Computed values

Sb4SeTe5 in P1, (010) in-plane biaxial strain of -0.5%
functional: HSE06
computed VBM–CBM gap: 0.33 eV

ZrSi5N8 in Pm, lattice fixed to that of GeSi5N8
functional: PBEsol
computed VBM–CBM gap: 2.92 eV

Li3Bi in P63/mmc, +2.4% strain along [11-20], no Poisson relaxation
functional: WC
computed VBM–CBM gap: 0.37 eV
measured: unstrained Li3Bi (Fm-3m): band gap 0.7 eV (thermal gap)

Hf2PtNiSn2 in R3m, (0001) plane strained biaxially by +1.5%, remaining dimensions unchanged
functional: PBEsol
computed VBM–CBM gap: 0.55 eV